Calculated properties

At the r2SCAN level, Sr₃Pd₂In₉ [Immm] shows a ρλ figure of merit along the worst transport axis of 29.7 ×10⁻¹⁶ Ω m².